Calculated properties

## α-cristobalite SiO2(101) surface with 4.9 single silanol groups per nm², Al atom (bonded to 3 Cl, and to O of the surface) of intact adsorbed AlCl3, surface coverage 0.61 nm⁻²
r2SCAN+rVV10 results
shortest bond length Al-Cl: 2.09 Å
longest bond length Al-Cl: 2.14 Å
bond length Al-O (to the surface): 1.87 Å
height above the adsorbate-free surface's top heavy atom: 1.7 Å

## amorphous Al2O3 with 7.2 OH per nm², Al atom (bonded to 3 Cl, and to O of the surface) of intact adsorbed AlCl3, coverage 0.90 per nm²
r2SCAN+rVV10 results
remark: one small patch, and a learned potential made the glass; the surface is metastable, as it has a lower form; a bond of the surface opens
shortest bond length Al-Cl: 2.11 Å
longest bond length Al-Cl: 2.14 Å
bond length Al-O (to the surface): 1.80 Å
height above the adsorbate-free surface's top heavy atom: 0.8 Å

## bare CoSi2(111), ending in a Si-Co-Si trilayer, Al atom (bonded to 3 Cl, and to Co of the surface) of intact adsorbed AlCl3, coverage 0.91 per nm²
r2SCAN+rVV10 results
shortest bond length Al-Cl: 2.11 Å
longest bond length Al-Cl: 2.29 Å
bond length Al-Co (to the surface): 2.36 Å
height above the adsorbate-free surface's top heavy atom: 1.8 Å

## bare AlN(10-10) surface, Al atom (in AlCl2; bonded to 2 Cl, and to 2 N and Al of the surface) of reacted AlCl3 (split into AlCl2 (on Al and N) and Cl (on Al)), surface coverage 1.08 nm⁻²
r2SCAN+rVV10 results
remark: other products may be lower
shortest bond length Al-Cl: 2.15 Å
longest bond length Al-Cl: 2.24 Å
shortest bond length Al-N (to the surface): 1.89 Å
longest bond length Al-N (to the surface): 1.91 Å
bond length Al-Al (to the surface): 2.44 Å
height above the adsorbate-free surface's top heavy atom: 1.3 Å